DFT results

Task: estimate the PBEsol result for rock-salt TlCl [Fm-3m] (+1% biaxial strain in the (110) plane).
Answer: density 6.225 g/cm³, mean distance to the nearest neighbour 3.164 Å, shortest distance from Tl to its first shell of neighbours 3.164 Å, longest distance from Tl to its first shell of neighbours 3.197 Å and strain normal to the (110) plane -1.083 %
Experimentally, unstrained TlCl (NaCl structure, Fm-3m) has a density of 6.37 g/cm³.

Task: estimate the PET-MAD-S 1.6 (machine-learned potential) result for YTaIr2Sb2 [Pmn2_1, No. 31].
Answer: shear modulus (Hill average) 55.45 GPa, Young's modulus (Hill average) 144.8 GPa, Poisson's ratio (Hill average) 0.305, longitudinal speed of sound in a polycrystal 4.152 km/s, transverse speed of sound in a polycrystal 2.198 km/s and elastic Debye temperature 262.4 K